When a (110)-oriented film of SnNiCuAg (thickness ~9 Å, Sb replacing the outermost Sn atoms) is calculated with r²SCAN+SOC, the work function is 4.36 eV.
We ran GGA-PBEsol on Ag4Pb2SiGeS8 in C2 and found that its formation energy is -0.25 eV/atom.